First-principles data

- MoSi2 (I4/mmm), interstitial Ni: RPBE on r2SCAN geometries (remark: not checked against measurements; may not be converged with the cell's size) Ni defect formation energy (reference: elemental bulk Ni) 1.70 eV
- amorphous phase of AlN, one Kr atom, guest in the most stable position of one cell, its centre 0.79 Å from the nearest atom of the empty glass, nearest guest–host pair Kr–Al at 2.55 Å: r2SCAN+rVV10 (remark: not checked against measurements; a learned potential made the glass; bonds of the glass change) binding energy of the dissolved species in the host (free gas as zero, negative if bound) 3.65 eV, zero-point correction to the dissolution energy 0.03 eV
- Al3Sc (Pm-3m), Ta on Sc's site, rich limits set by the pure elements or spontaneous vacancies, ignoring other compounds: r2SCAN meta-GGA (remark: not checked against measurements) dissolution energy of Ta from bulk Ta (Al-rich) -0.90 eV, dissolution energy of Ta from bulk Ta (Sc-rich) 1.06 eV
- one extra Al atom in 7% F fluorosilicate glass (SiOF), charge +2, Fermi level at the gap centre, ⟨lowest-energy site⟩ averaged over the simulation cells: PBEsol on r2SCAN geometries (remark: not checked against measurements; the glass is a bond-switching model) solution energy with respect to elemental bulk Al 3.25 eV, incorporation energy relative to an isolated Al atom -0.56 eV